Simulation summary

HSE06 on r²SCAN geometries gives an O atom (bonded to 4 Zn; 2.58 Å from the defect) at an O vacancy holding one H (charge -1; as H on metal; the missing O was bonded to 1 In and 3 Zn; nearest metals Zn at 1.7 Å, In at 1.8 Å, Zn at 2.2 Å, Zn at 2.5 Å and Zn at 3.5 Å) in non-crystalline In–Ga–Zn oxide with [In]:[Ga]:[Zn] = 1:1:2 (remark: such values missed their lab check; a learned potential made the glass; it may ionize in a larger cell; metals trap two of the electrons, and in HSE06 such forms are almost never as stable as charge +1) a ¹⁷O quadrupolar coupling constant C_Q of 2.32 MHz.

LAK on r²SCAN geometries predicts that an O atom (of a hydroxyl; neighbours Zn at 2.01 Å (which has 4 O), Zn at 2.09 Å (4 O), In at 2.24 Å (5 O); H at 0.988 Å; 0.99 Å from the defect) at two interstitial H from a split H2 (charge 0; as one H on metal and a hydroxyl; the metals nearest to either H are Zn at 1.6 Å, Zn at 2.4 Å, Zn at 2.5 Å, In at 2.6 Å and In at 2.7 Å) in amorphous indium-zinc oxide (1:5 In:Zn) (remark: such values missed their lab check; a learned potential made the glass; includes a lasting rearrangement of the glass) has a ¹⁷O quadrupolar coupling constant C_Q of -4.60 MHz and a quadrupolar asymmetry parameter η_Q of 0.58.